First-principles data

clean tungsten (110) surface, HfCl4 adsorbed on a full inhibitor layer of CF3C2H4SH (bound by CF3C2H4SH → C3H4SF3* + ½ H2; 6.1 per nm²), 1.48 nm² cell, gas at 10 Pa by transition-state theory on r2SCAN+rVV10 (remark: not checked against measurements; with estimated vibrations) → log10 of the equilibrium fractional coverage by the intact molecule, ignoring reactions (250 °C) -10.0
pristine TiN(100), (cyclopentadienyl)indium adsorbed on a full inhibitor layer of butanethiol (bound by BuSH → C4H9S* + ½ H2; 5.6 per nm²), 1.78 nm² cell, gas at 10 Pa by transition-state theory on rev-vdW-DF2//r2SCAN+rVV10 (remark: not checked against measurements; the reference layer relaxed to a lower form; with estimated vibrations) → log10 of the equilibrium fractional coverage by the intact molecule, ignoring reactions (250 °C) -10.7